When an extra Cu atom in amorphous SiO2 of low density (charge 0, mean over cells' lowest sites) is calculated with r2SCAN (remark: not checked against measurements; the glass is a bond-switching model), the E_sol vs. bulk Cu is 3.54 eV and the solution energy relative to a free copper atom is -0.35 eV.

We ran transition-state theory on optB88-vdW//r²SCAN+rVV10 (no better than guessing on published processes) on the initial uptake of tricarbonyl(cycloheptatriene)molybdenum after the inhibitor acetic acid (100 Pa; a full layer wherever it stays) on bare TiN(100) vs. a-Al2O3, σ(OH) = 7.2 nm⁻² (precursor at 10 Pa) (remark: r2SCAN+rVV10 missed its lab check on sticking probabilities; first steps on ideal surfaces, not a film's selectivity; one patch of a glass that a learned potential made; the slab has a lower form; this approach missed its lab check on selectivity; uptake on Al2O3 is rough; uptake on TiN(100) may be too low) and found that its lg of the uptake rate on TiN(100) relative to that on Al2O3, at 150 °C is -30.9, its lg of the uptake rate on TiN(100) relative to that on Al2O3, at 250 °C is -25.5 and its lg of the uptake rate on TiN(100) relative to that on Al2O3, at 350 °C is -21.8.

We ran harmonic transition-state theory on RPBE//rev-vdW-DF2 on the reaction B2* → 2 B* on Al-terminated Al3Ta(110) and found that its log10 of the rate constant of the forward reaction in s⁻¹ at 200 °C is -9.8, its log10 of the rate constant of the forward reaction in s⁻¹ at 300 °C is -5.8, its log10 of the rate constant of the forward reaction in s⁻¹ at 400 °C is -3.0 and its common logarithm of the rate constant of the back reaction in s⁻¹ per site, at 300 °C and unit coverages is 8.6.

When an O atom (neighbours Ga at 1.80 Å (which has 4 O), Zn at 2.06 Å (5 O), In at 2.09 Å (6 O)) in amorphous In-Ga-Zn oxide (In:Ga:Zn = 2:2:1) (defect-free, quenched sample 4, 1 eV broadening, energy scale calibrated to ZnO's measured peak) is calculated with LAK with a full core hole on r²SCAN geometries (remark: not checked against measurements; a learned potential made the glass), the O K-edge absorption cross section at the 1st of 3 peaks is 0.99 Mb, the O K-edge XAS peak cross-section (peak 2 of 3) is 0.98 Mb and the O K-edge XANES peak cross-section (peak 3 of 3) is 0.40 Mb.

We ran harmonic transition-state theory on r²SCAN+rVV10//rev-vdW-DF2 on SiCl2F(ads) → SiCl2(ads) + F(ads) on CoSi(100) with mixed Co/Si termination (remark: the same calculation in rev-vdW-DF2 missed its lab check on barriers; the slab's lower magnetic state isn't used) and found that its log10 of the rate constant of the forward reaction in s⁻¹ at 200 °C is 8.1, its log10 of the rate constant of the forward reaction in s⁻¹ at 300 °C is 9.0, its log10 of the rate constant of the forward reaction in s⁻¹ at 400 °C is 9.5 and its common logarithm of the rate constant of the back reaction in s⁻¹ per site, at 300 °C and unit coverages is 11.8.

When gaseous Si(OMe)3(StBu) (name: (tert-butanethiolato)trimethoxysilane) is calculated with ωB97M-V//ωB97X-D3(BJ), the S 3p AO contribution to the ionized MO (vertical ionization) is 86 %, the C 2p AO contribution to the ionized MO (vertical ionization) is 5 % and the rms radius of the hole orbital for vertical ionization is 1.6 Å.

When a C interstitial in monoclinic HfO2 (space group P21/c) (net spin 0 μB at charge +4 and 1 μB at charge +3, in a metastable form at charge +4) is calculated with HSE06 (remark: one charge is never the lowest (negative U); the host also self-traps holes; such barriers missed their lab check, and real ones can be far lower), the hole capture barrier E_b (classical, CCD, initial charge state q = +3) is 0.01 eV and the non-radiative hole-capture barrier by Marcus theory, starting from charge state +3 is 0.02 eV.

We ran transition-state theory on rev-vdW-DF2//r²SCAN+rVV10 on the reaction Mo(CO)6 → Mo(CO)5* + CO at a full inhibitor layer of pivalic acid (bound by tBuCOOH + OH* → C5H9O2* + H2O; 2.8 per nm²), less one molecule per cell, on amorphous SiO2 with 4.1 OH per nm² (1.45 nm² cell, gas at 10 Pa) (remark: not checked against measurements; one patch of a glass that a learned potential made; the slab has a lower form; with estimated vibrations) and found that its log10[k(250 °C)/s⁻¹] for the adsorbed precursor state reacting is -0.6.

When hexagonal MoP is calculated with LAK (remark: not checked against measurements), the resistivity–mean free path product for transport along a, constant-λ approximation is 13.3 ×10⁻¹⁶ Ω m², the ρ₀λ product along c (constant mean free path approximation) is 9.30 ×10⁻¹⁶ Ω m² and the (ρ₀λ)_avg, average over transport directions, constant mean free path is 11.6 ×10⁻¹⁶ Ω m².

When Ca3Ir4Ge4 (space group I-43m) (r2SCAN structure) is calculated with HSE06 + Boltzmann transport with a constant mean free path (remark: not checked against measurements), the relative resistivity change in a transverse magnetic field (orbital effect, averaged over three axes, B times mean free path of 100 T nm) is 2.0 %, the relative resistivity change in a transverse magnetic field (orbital effect, averaged over three axes, B times mean free path of 1000 T nm) is 59 %, the orbital Δρ_∥/ρ_0 averaged over three axes at Bℓ = 100 T·nm is 1.3 % and the orbital Δρ_∥/ρ_0 averaged over three axes at Bℓ = 1000 T·nm is 25 %.

When an O atom (neighbours Ga at 1.81 Å (which has 4 O), Zn at 1.92 Å (4 O), In at 2.11 Å (5 O); 2.8 Å from the defect) at an O vacancy (charge 0; the missing O was bonded to 2 In, 1 Ga and 1 Zn; nearest metals Ga at 1.8 Å, In at 2.1 Å, In at 2.1 Å, Zn at 2.5 Å and Ga at 3.5 Å) in amorphous multicomponent oxide with In, Ga and Zn cations in a mole ratio of 5:1:3 (1 eV broadening, energy scale calibrated to ZnO's measured peak) is calculated with r²SCAN with a full core hole (remark: not checked against measurements; a learned potential made the glass), the O K-edge absorption cross section at the 1st of 3 peaks is 0.70 Mb, the O K-edge XAS peak cross-section (peak 2 of 3) is 1.08 Mb and the O K-edge XANES peak cross-section (peak 3 of 3) is 0.33 Mb.

When Al-doped rutile TiO2 with 2 Al replacing Ti and 1 O vacancy per 12 formula units (one quasi-random cell, stress-free, space group P1, the ideal rutile cell's axes a ≤ b) is calculated with PBEsol (remark: not checked against measurements), the lattice parameter a is 4.566 Å, the unit-cell edge length b is 4.567 Å, the c-axis lattice constant is 2.941 Å, the V_cell/Z is 30.66 Å^3 and the max(abs(α − 90°), abs(β − 90°), abs(γ − 90°)) is 1.3 degrees.

When an isolated slab with 6 metal-atom layers built from bulk antipolar Pbca ZrO2 in the (100) orientation (indexed on a 10.1 × 5.3 × 5.1 Å cell, with 3 H2O taken up on each face per 27 Å² cell) is calculated with one-shot HSE06 on r²SCAN+rVV10 orbitals and geometries (remark: not checked against measurements; some molecules are loosely bound and turn easily; sensitive to the arrangement of H), the shift in bulk-based ionization potential from the bare-slab value (averaged over both surfaces) is -1.28 eV.

When the etch step (*Si)2(*SiH)SiF + HF(g) + H2O(g) → (*Si)(*SiH)SiF2 + *SiH + H2O(g) (HF breaking the Si-Si back bond, with H2O as the proton's relay; biaxially strained by -2%) on H-terminated Si(100)-(2×1) (one H per dimer atom) (1.14 nm² cell) is calculated with HSE06-D3(BJ)//r²SCAN+rVV10 with a ωB97M-V cluster correction (remark: not checked against measurements), the total adsorption energy of the two co-adsorbed reactants (negative for exothermic adsorption) is -0.79 eV, the reaction energy ΔE_r (free reactants → free products) is -0.77 eV, the final-state energy relative to the separated reactants (products still adsorbed) is -1.06 eV and the desorption energy E_des of the volatile product is 0.30 eV.

When the gas-phase dissociation SnH2(tBu)⁺ → SnH(tBu) + H⁺ is calculated with ωB97M-V//ωB97X-D3(BJ) (remark: not checked against measurements), the 0 K dissociation energy is 8.69 eV.

We ran r²SCAN+rVV10//rev-vdW-DF2 on the reaction Al(dmap)(CH3)* → Al(dmap)* + CH3* on Al/Ni-terminated NiAl(110) (dmap: 1-dimethylamino-2-propoxide) (remark: this method puts whole depositions too far uphill) and found that its reaction energy relative to isolated adsorbed species, without coadsorbate interactions is 0.68 eV.